First-principles data

We ran r²SCAN on interstitial H (charge -1) in amorphous multicomponent oxide with In, Ga and Zn cations in a mole ratio of 1:3:2 (remark: not checked against measurements; a learned potential made the glass; without the cell's charged background, about 0.2 eV higher per unit of positive charge; with the core hole its sign may differ; some sites aren't minima in HSE06; some sites include a lasting rearrangement of the glass; most sites probably have a lower form) and found that its initial-state O 1s binding-energy shift (averaged over the O within 4 Å of the defect, relative to the same atoms without it, mean over 20 sites) is -0.10 eV, its initial-state O 1s binding-energy shift (averaged over the O within 4 Å of the defect, relative to the same atoms without it, lowest of 20 sites) is -0.26 eV and its initial-state O 1s binding-energy shift (averaged over the O within 4 Å of the defect, relative to the same atoms without it, highest of 20 sites) is 0.03 eV.
When hydroxylated α-Al2O3(0001) (15.3 bridging OH per nm²) with adsorbed SiI4 (undissociated, 0.73 molecules/nm²) is calculated with HSE06-D3//r²SCAN+rVV10 (remark: not checked against measurements), the adsorption energy (negative if bound) is -0.90 eV.
When Y-doped wurtzite AlN with Y on 16.7% of cation sites, filling adjacent (0001) planes one after another (no external stress, supercell composition Al40Y8N48) is calculated with HSE, the longitudinal sound speed along c at open circuit is 9.40 km/s.
We ran r²SCAN-D4//ωB97X-D3(BJ) on the gas-phase silylation MoO2(acac)2 + Si2H6 → MoO2(SiH3)(acac) + SiH3OC(CH3)(CHC(CH3)(O)) (acac: acetylacetonate) (remark: not checked against measurements; part of the path wasn't followed, so the barrier may be higher) and found that its activation enthalpy at 298 K (from separated reactants, singlet path) is 172.9 kJ/mol.